Computed values

## 4H-SiC (P6_3mc, no. 186), pair made of S substituting for C and a F interstitial defect (S(C)–F(i)), 4H structure, net charge 0, Cs-symmetric geometry
r2SCAN results
⟨d(F–Si)⟩ over 3 Si neighbors of the defect F: 1.920 angstrom
total spin magnetic moment: 1 μB